DFT results

Q: What does PBEsol give for rhombohedral Zr<sub>2</sub>ZnGa<sub>3</sub> (space group R-3m)?
A: The ab-plane ρ × λ is 23.45 10⁻¹⁶ Ω m², the product of resistivity and electron mean free path along the c direction is 26.75 10⁻¹⁶ Ω m², the polycrystalline Poisson's ratio ν (Hill average) is 0.214, the longitudinal wave speed c<sub>L</sub> in a polycrystal is 5.634 km s⁻¹, the speed of sound (shear waves, polycrystal) is 3.399 km s⁻¹ and the elastic Debye temperature θ<sub>D</sub> is 439.8 K.

Task: estimate the PBEsol result for rhombohedral HfNbWC<sub>2</sub> (space group R3m).
Answer: ab-plane ρ × λ 16.34 10⁻¹⁶ Ω m², product of resistivity and electron mean free path along the c direction 15.52 10⁻¹⁶ Ω m², polycrystalline Poisson's ratio ν (Hill average) 0.246, longitudinal wave speed c<sub>L</sub> in a polycrystal 6.097 km s⁻¹, speed of sound (shear waves, polycrystal) 3.539 km s⁻¹ and elastic Debye temperature θ<sub>D</sub> 500.5 K

Task: estimate the PBEsol result for tetragonal Ta<sub>3</sub>Si (space group I4/mmm) (using the Zr<sub>3</sub>Si cell parameters).
Answer: ab-plane ρ × λ 9.663 10⁻¹⁶ Ω m² and product of resistivity and electron mean free path along the c direction 10.85 10⁻¹⁶ Ω m²

Task: estimate the PBEsol result for rhombohedral SrAu<sub>3</sub> (space group R-3m) (using the SrZn<sub>3</sub> cell parameters).
Answer: ab-plane ρ × λ 16.24 10⁻¹⁶ Ω m² and product of resistivity and electron mean free path along the c direction 44.11 10⁻¹⁶ Ω m²

Q: What does r2SCAN give for tetragonal Ni<sub>2</sub>CuAl (space group P4/mmm)?
A: The ab-plane ρ × λ is 23.12 10⁻¹⁶ Ω m² and the product of resistivity and electron mean free path along the c direction is 12.67 10⁻¹⁶ Ω m².

Q: What does PBEsol give for Ta2Ga (space group I4/mmm)?
A: The ab-plane ρ × λ is 14.28 10⁻¹⁶ Ω m² and the product of resistivity and electron mean free path along the c direction is 9.435 10⁻¹⁶ Ω m².

Q: What does PBEsol give for tetragonal RuIn<sub>2</sub> (space group P4/mmm)?
A: The ab-plane ρ × λ is 10.44 10⁻¹⁶ Ω m² and the product of resistivity and electron mean free path along the c direction is 14.54 10⁻¹⁶ Ω m².

Q: What does PBEsol give for LaAu5 (space group P4/mmm)?
A: The ab-plane ρ × λ is 16.54 10⁻¹⁶ Ω m², the product of resistivity and electron mean free path along the c direction is 14.48 10⁻¹⁶ Ω m² and the polycrystalline Poisson's ratio ν (Hill average) is 0.399.

Q: What does PBEsol give for Ca4GeP (space group P4/mmm)?
A: The ab-plane ρ × λ is 32.31 10⁻¹⁶ Ω m², the product of resistivity and electron mean free path along the c direction is 25.96 10⁻¹⁶ Ω m², the polycrystalline Poisson's ratio ν (Hill average) is 0.248, the longitudinal wave speed c<sub>L</sub> in a polycrystal is 5.412 km s⁻¹, the speed of sound (shear waves, polycrystal) is 3.133 km s⁻¹ and the elastic Debye temperature θ<sub>D</sub> is 342.2 K.

Q: What does PBEsol give for hexagonal SrCd<sub>2</sub>Al<sub>3</sub> (space group P6/mmm)?
A: The ab-plane ρ × λ is 11.21 10⁻¹⁶ Ω m², the product of resistivity and electron mean free path along the c direction is 10.91 10⁻¹⁶ Ω m², the polycrystalline Poisson's ratio ν (Hill average) is 0.315, the longitudinal wave speed c<sub>L</sub> in a polycrystal is 4.189 km s⁻¹, the speed of sound (shear waves, polycrystal) is 2.179 km s⁻¹ and the elastic Debye temperature θ<sub>D</sub> is 259.0 K.

Q: What does PBEsol give for tetragonal ordered Ca<sub>2</sub>Sb<sub>0.5</sub>As<sub>0.5</sub> (space group P4/mmm)?
A: The ab-plane ρ × λ is 26.19 10⁻¹⁶ Ω m², the product of resistivity and electron mean free path along the c direction is 25.73 10⁻¹⁶ Ω m², the polycrystalline Poisson's ratio ν (Hill average) is 0.262, the longitudinal wave speed c<sub>L</sub> in a polycrystal is 4.568 km s⁻¹, the speed of sound (shear waves, polycrystal) is 2.595 km s⁻¹ and the elastic Debye temperature θ<sub>D</sub> is 276.4 K.

Task: estimate the r2SCAN result for HfNb2 (space group P-6m2).
Answer: ab-plane ρ × λ 8.860 10⁻¹⁶ Ω m² and product of resistivity and electron mean free path along the c direction 10.89 10⁻¹⁶ Ω m²

Task: estimate the AM05 result for BaCd2Sb (space group P4mm) (on the lattice of BaIn2Sb).
Answer: ab-plane ρ × λ 25.34 10⁻¹⁶ Ω m² and product of resistivity and electron mean free path along the c direction 33.60 10⁻¹⁶ Ω m²

Q: What does PBEsol give for NbAlN2 (space group P3m1)?
A: The ab-plane ρ × λ is 16.90 10⁻¹⁶ Ω m² and the product of resistivity and electron mean free path along the c direction is 16.13 10⁻¹⁶ Ω m².

Q: What does PBEsol give for rhombohedral AlB (space group R3m)?
A: The ab-plane ρ × λ is 10.09 10⁻¹⁶ Ω m² and the product of resistivity and electron mean free path along the c direction is 7.546 10⁻¹⁶ Ω m².

Task: estimate the r2SCAN result for La2AlTe (space group P4/mmm).
Answer: ab-plane ρ × λ 25.21 10⁻¹⁶ Ω m² and product of resistivity and electron mean free path along the c direction 17.63 10⁻¹⁶ Ω m²